DFT results

Compound, Space group, System, Functional, Remark, Surface energy [J/m2]
(001) U₃Rh₄P₄ surface, Immm, -, r²SCAN, -, 1.37
Ni2Pd4Cu3In3, I4/mmm, "(101) surface, no spin", r²SCAN, -, 1.52
Ga3Al5O12, R3c, (01-12) surface, r²SCAN, may be polar, 2.05
Zn₂OH(OH), Pmn2₁, (110) surface plane, r²SCAN, -, 0.78
ZnIn₂Te₄ (zinc indium telluride), I-4, (100) surface plane, r²SCAN, -, 0.38
Ba9Pd6O2, P-62m, (10-12) surface, r²SCAN, -, 0.39
ScPd, Pm-3m, (110) surface, r²SCAN, -, 1.28
(100) Mg₂₃Cd₇AuGaO₃₂ surface, Cm, -, r²SCAN, may be polar, 1.24
(111) LiPdIn₂ surface, Fm-3m, -, r2SCAN+rVV10, -, 0.95
CaAlSiN₃ (CASN), Cc, (001) surface plane, r²SCAN, may be polar, 2.30
(0001) NiPt₂ surface, P-3m1, -, r²SCAN, -, 1.10
(20-1) KV₅Se₈ surface, C2/m, -, r²SCAN, -, 0.26
(22-1) BaAg₂GeSeS₃ surface, Cm, -, r²SCAN, -, 0.34
(01-18) Ca₂SnGeTe₄ surface, R-3m, -, r²SCAN, -, 0.24
Ba7Cl2F12, P-6, (12-30) surface, r²SCAN, -, 0.53
(331) Heusler HoPd₂Pb surface, -, -, r²SCAN, -, 1.14
(10-12) Mn₅Ge₃ surface, P6₃/mcm, -, r²SCAN, -, 1.15
(114) YPd₅Hg₂ surface, I4/mmm, -, LDA, -, 1.34
(0001) Ni₁₅OsIr₂Zn₂ surface, R-3m, -, r²SCAN, -, 2.01
LaSi₂ (lanthanum disilicide), P6/mmm, (11-22) surface plane, r²SCAN, -, 0.75
HoTe₃ (holmium tritelluride), P-3m1, (0001) surface plane, r2SCAN+D4, -, 0.09
(211) CoNi₂Al₃Si₄ surface, I4/mmm, treated as non-magnetic, r²SCAN, -, 1.47
Y2TeO6, P212121, (010) surface, r²SCAN, -, 1.32
(110) RbKMgSnS₄ surface, I222, -, r²SCAN, -, 0.20
CaSe (calcium selenide), P6₃/mmc, (10-11) surface plane, r²SCAN, -, 0.78
Cs6Pb5InBr18, P-1, (11-1) surface, r2SCAN+rVV10, perhaps lowered by a distortion, 0.22
(110) TaNb₁₁Si₁₁B surface, Imm2, -, r²SCAN, -, 1.65
Ba16SrV7I48, P-1, (10-1) surface, r2SCAN+U+rVV10, -, 0.24
V3Re4Al, I4/mmm, (102) surface, r²SCAN, -, 3.38
(10-11) Si₃TeO₉ surface, P6₃/m, -, r²SCAN, may be polar, 1.31
(001) LiCuSc₂Se₄ surface, P2₁/m, -, r²SCAN, -, 0.41
(110) NbFe₂Ni₈Ga₅ surface, P4/mmm, -, r²SCAN, -, 1.61